defective CaTiO3 in the perovskite structure with 1 O vacancy and 2 Ca-site Na per 8 f.u., lowest-energy configuration found, zero stress, space group P1, pseudocubic axes a ≤ b ≤ c, single-domain response at 0 K and constant strain
functional: LDA
remark: the same calculation in r2SCAN+rVV10 missed its lab check; the perovskite cell's tilts and polarity may come from its cation order; the cell is polar, so this may be a frozen ferroelectric's response; r2SCAN+rVV10 overestimates undoped CaTiO3's permittivity
average static dielectric constant: 106
static dielectric constant along a: 82.3
static κ along the b axis: 73.2
static dielectric constant along c: 162

ZrO2:N,Cl in the polar Pca21 orthorhombic phase, 1.56% N and 1.56% Cl anion-site substitution, unstrained Zr32O62NCl supercell
functional: r²SCAN
direction-averaged clamped-strain static permittivity: 26.4
εa at fixed strain (static, long axis): 22.4
ε22(0), electronic plus ionic, at fixed strain: 28.1
static dielectric constant along the polar c axis at fixed strain: 28.6

perovskite cell of 8 BaTiO3 units with co-substitution of 1 Ti by Sc and 1 O by F, most stable configuration found, fully relaxed cell, monoclinic Cm, pseudocubic a ≤ b ≤ c, monodomain, constant strain, T = 0 K
functional: r²SCAN+rVV10 with PBEsol's Born charges and ε∞
remark: this method missed its lab check; the cell is polar, so this may be a frozen ferroelectric's response
average static dielectric constant: 43.3
static dielectric constant along a: 50.6
static κ along the b axis: 50.6
static dielectric constant along c: 28.7

rutile-based superlattice of TiO2 and SiO2 layered parallel to the (101) plane, cation planes per layer: 3/1, stress-free, SG P21/c, axes: ideal rutile, single domain, const. strain, T = 0 K
functional: r²SCAN+rVV10 with PBEsol's Born charges and ε∞
remark: this method missed its lab check; undoped rutile TiO2 comes out much too soft
average static dielectric constant: 104
cross-plane static dielectric constant κ: 88.5
static dielectric constant along a: 93.1
static κ along the b axis: 137
static dielectric constant along c: 82.4

lanthanum- and silicon-doped Pca2_1 HfO2 with the two dopants on 12.5% and 6.25% of the cation sites respectively and 3.12% of the O sites vacant for charge compensation, fully relaxed, single Hf26La4Si2O62 SQS
functional: HSE
direction-averaged clamped-strain static permittivity: 23.2
εa at fixed strain (static, long axis): 21.2
ε22(0), electronic plus ionic, at fixed strain: 24.7
static dielectric constant along the polar c axis at fixed strain: 23.8

tetragonal P42/nmc ZrO2 with Sc and Mo substituting 12.5% and 6.25% of the cations, respectively, fully relaxed, single Zr26Sc4Mo2O64 SQS
functional: r²SCAN
remark: the same calculation in r2SCAN+rVV10 missed its lab check
direction-averaged clamped-strain static permittivity: 40.7
minimum principal value of the static relative permittivity tensor at fixed strain: 22.4
ε2^S (static, ε1^S ≤ ε2^S ≤ ε3^S, principal values): 47.0
highest principal static relative permittivity at constant strain: 52.7

tetragonal P42/nmc Hf0.5Zr0.5O2 with Ba and Ta substituting 3.12% and 6.25% of the cations, respectively, fully relaxed, single Zr15Hf14Ta2BaO64 SQS
functional: r²SCAN
remark: the same calculation in r2SCAN+rVV10 missed its lab check; the tetragonal cell is distorted, and is tetragonal only on average
direction-averaged clamped-strain static permittivity: 40.7
minimum principal value of the static relative permittivity tensor at fixed strain: 19.3
ε2^S (static, ε1^S ≤ ε2^S ≤ ε3^S, principal values): 44.6
highest principal static relative permittivity at constant strain: 58.2

perovskite cell of 8 BaTiO3 units with co-substitution of 1 Ti by Mg and 2 Ba by La, most stable configuration found, fully relaxed cell, monoclinic Cm, pseudocubic a ≤ b ≤ c, monodomain, constant strain, T = 0 K
functional: r²SCAN+rVV10 with PBEsol's Born charges and ε∞
remark: this method missed its lab check; functionals disagree on whether it's polar; the cell is polar, so this may be a frozen ferroelectric's response
average static dielectric constant: 137
static dielectric constant along a: 303
static κ along the b axis: 54.4
static dielectric constant along c: 54.4

Ga-doped tetragonal (P42/nmc) Hf0.25Zr0.75O2 with Ga on 12.5% of cation sites and compensating vacancies on 3.12% of O sites, fully relaxed, single Zr21Hf7Ga4O62 SQS
functional: HSE
remark: the same calculation in r2SCAN+rVV10 missed its lab check; the tetragonal cell is distorted, and is tetragonal only on average
direction-averaged clamped-strain static permittivity: 26.3
minimum principal value of the static relative permittivity tensor at fixed strain: 22.3
ε2^S (static, ε1^S ≤ ε2^S ≤ ε3^S, principal values): 27.3
highest principal static relative permittivity at constant strain: 29.4

P21/c HfO2 with 3.12% of the cations replaced by Sr and 6.25% by Nb, fully relaxed, single Hf29Nb2SrO64 SQS
functional: HSE
direction-averaged clamped-strain static permittivity: 18.3
minimum principal value of the static relative permittivity tensor at fixed strain: 15.0
ε2^S (static, ε1^S ≤ ε2^S ≤ ε3^S, principal values): 19.0
highest principal static relative permittivity at constant strain: 20.9

Ruddlesden-Popper Sr5Ti4O13 with 1 K for Sr and 1 Ta for Ti in 2 formula units, lowest arrangement found, stress-free, space group C2, the ideal Ruddlesden-Popper cell's axes a ≤ b, single domain at 0 K and fixed strain
functional: LDA
remark: the same calculation in r2SCAN+rVV10 missed its lab check; the cell is polar, so this may be a frozen ferroelectric's response
average static dielectric constant: 96.4
static dielectric constant along a: 129
static κ along the b axis: 132
static dielectric constant along c: 28.1

tetragonal (P42/nmc) Hf0.5Zr0.5O2 with Pr on 12.5% of the cation sites and compensating vacancies on 3.12% of the O sites, stress-free, one quasi-random Hf14Zr14Pr4O62 cell
functional: GGA-PBEsol
remark: the same calculation in r2SCAN+rVV10 missed its lab check; the tetragonal cell is distorted, and is tetragonal only on average
direction-averaged clamped-strain static permittivity: 39.3
minimum principal value of the static relative permittivity tensor at fixed strain: 27.3
ε2^S (static, ε1^S ≤ ε2^S ≤ ε3^S, principal values): 39.5
highest principal static relative permittivity at constant strain: 51.2